Calculated properties

1. GaF3(01-12) surface at a six-coordinate site, top Ga atom (originally bonded to 6 F) carrying 2 hfac (the surface has 2 F fewer), A = 2.01 nm² per surface cell: r2SCAN+rVV10 (remark: a state may be metastable) Bader charge of the Ga atom 2.21 e, total Bader charge of the ligands -1.28 e, outward displacement of the Ga atom -0.15 Å, length of the Ga atom's shortest bond to the surface 1.85 Å, number of the Ga atom's remaining bonds to the surface 4
2. surface-fluorinated β-Ga2O3(010), 11.6 F nm⁻², top Ga atom (originally bonded to 3 F and 2 O) carrying 2 Me2amd (the surface has 2 F fewer; Me2amd = N,N'-dimethylacetamidinate), A = 1.37 nm² per surface cell: r2SCAN+rVV10 (remark: a state may be metastable; the surface is metastable, as it has a lower form) Bader charge of the Ga atom 1.96 e, total Bader charge of the ligands -0.83 e, outward displacement of the Ga atom 0.18 Å, length of the Ga atom's shortest bond to the surface 1.86 Å, number of the Ga atom's remaining bonds to the surface 3